monoclinic W8Ta2Hf (C2/m) by HSE06 -> density of states within about 0.4 eV of the Fermi energy 0.427 states/eV per atom
orthorhombic ZrHf2GeSe8 (Cmmm) by rMGGAC -> density of states within about 0.4 eV of the Fermi energy 0.290 states/eV per atom
orthorhombic GaScYLaC (Pmmm) by WC -> density of states within about 0.4 eV of the Fermi energy 0.582 states/eV per atom
monoclinic ZrNbN2 (C2/m) by AM05 -> density of states within about 0.4 eV of the Fermi energy 0.400 states/eV per atom